Calculations on Ca on Ga's site next to interstitial H in wurtzite GaN (space group P63mc) (in its lowest form at each charge) with HSEsol (remark: not checked against measurements) yield a P<sub>min</sub> (q = 0), lowest principal value of the elastic dipole tensor P<sub>ij</sub> (P > 0 for expansion) of 14.3 eV, a P<sub>2</sub> (q = 0), elastic dipole tensor eigenvalue with P<sub>1</sub> ≤ P<sub>2</sub> ≤ P<sub>3</sub> (positive for expansion) of 17.0 eV and a P<sub>1</sub> in the 0 charge state (elastic dipole principal values ordered P<sub>1</sub> ≥ P<sub>2</sub> ≥ P<sub>3</sub>, positive for dilatation of the crystal) of 17.9 eV.